{"formula": "BaAuZn", "sg": "Cmcm", "xc": "PET-OMAD-S (machine-learned potential)", "isotropic shear modulus μ (Hill approximation) [GPa]": 14.68, "polycrystalline Young's modulus (Hill) [GPa]": 39.66, "highest Gamma-point phonon wavenumber of the calculated cell [cm⁻¹]": 158.4, "Voigt-Reuss-Hill Poisson ratio ν_VRH": 0.351, "speed of sound (longitudinal, polycrystalline) [km/s]": 2.793, "polycrystalline shear wave velocity [km/s]": 1.339}
{"formula": "Hf4Se2TeS5", "sg": "Cm", "xc": "rVV10", "isotropic shear modulus μ (Hill approximation) [GPa]": 21.96, "polycrystalline Young's modulus (Hill) [GPa]": 54.29, "Voigt-Reuss-Hill Poisson ratio ν_VRH": 0.236, "hole effective mass m_h* harmonically averaged over directions [m_0]": 0.332}
{"formula": "C12H4F4Br2O2", "sg": "P-1", "xc": "PET-MAD-S 1.6+D3(BJ) (machine-learned potential)", "isotropic shear modulus μ (Hill approximation) [GPa]": 4.44, "polycrystalline Young's modulus (Hill) [GPa]": 11.69, "Voigt-Reuss-Hill Poisson ratio ν_VRH": 0.316}
{"formula": "Rb2LiNF6", "sg": "Fm-3m", "xc": "PBEsol", "isotropic shear modulus μ (Hill approximation) [GPa]": 20.53, "polycrystalline Young's modulus (Hill) [GPa]": 53.98, "single-crystal elastic constant C11 [GPa]": 59.12, "single-crystal elastic constant C12 [GPa]": 43.37, "single-crystal elastic constant C44 [GPa]": 38.11}
{"formula": "MnNi2Li", "sg": "Fm-3m", "xc": "MACE-MPA-0 (machine-learned potential)", "isotropic shear modulus μ (Hill approximation) [GPa]": 47.44, "polycrystalline Young's modulus (Hill) [GPa]": 123.9, "single-crystal elastic constant C11 [GPa]": 128.2, "single-crystal elastic constant C12 [GPa]": 95.70, "single-crystal elastic constant C44 [GPa]": 93.62, "Voigt-Reuss-Hill Poisson ratio ν_VRH": 0.306}
{"formula": "CuFePb", "sg": "P4/nmm", "xc": "PET-OMat-S (machine-learned potential)", "isotropic shear modulus μ (Hill approximation) [GPa]": 27.61, "polycrystalline Young's modulus (Hill) [GPa]": 73.38, "single-crystal elastic constant C11 [GPa]": 107.8, "single-crystal elastic constant C12 [GPa]": 86.46, "single-crystal elastic constant C13 [GPa]": 49.24, "single-crystal elastic constant C33 [GPa]": 82.28}
{"formula": "NaLuTe2", "sg": "P3m1", "case": "P3m1 order with 38% unlike pairs", "xc": "PET-OMAD-S (machine-learned potential)", "isotropic shear modulus μ (Hill approximation) [GPa]": 10.86, "polycrystalline Young's modulus (Hill) [GPa]": 28.93, "highest Gamma-point phonon wavenumber of the calculated cell [cm⁻¹]": 179.1, "total energy with respect to the P63/mmc-ordered phase [meV/atom]": 89.70, "Voigt-Reuss-Hill Poisson ratio ν_VRH": 0.332, "speed of sound (longitudinal, polycrystalline) [km/s]": 2.612}
{"formula": "Cu8Ru", "sg": "I4/mmm", "xc": "GFN1-xTB (tight binding)", "isotropic shear modulus μ (Hill approximation) [GPa]": 20.32, "polycrystalline Young's modulus (Hill) [GPa]": 56.11, "single-crystal elastic constant C11 [GPa]": 103.2, "single-crystal elastic constant C12 [GPa]": 54.83, "single-crystal elastic constant C13 [GPa]": 74.07, "single-crystal elastic constant C33 [GPa]": 91.93}